Calculated properties

[ωB97M-V//PBE0-D3(BJ)] gas-phase reaction [In(NMe2)3]2 → 2 In(NMe2)3 (remark: not checked against measurements): reaction Gibbs free energy at 700 K and 1 bar = 61 kJ mol⁻¹
[ωB97M-V//PBE0-D3(BJ)] gas-phase reaction Cu(iPr-amd) + H2O → Cu(OH) + HiPr-amd, iPr-amd: N,N'-diisopropylacetamidinato (remark: not checked against measurements; unsure, as CCSD(T) disagrees): reaction Gibbs free energy at 700 K and 1 bar = 24 kJ mol⁻¹